Formula; Symmetry; System; Method; ε_inf specified in the AMSET settings
Ga2AlTe3; C2/m, no. 12; temperature: 600, bands: hse06, carriers: holes, doping: 19; perturbation theory (r2SCAN); 7.3
chalcopyrite ZnSiAs2; -; -; perturbation theory (r2SCAN); 10.9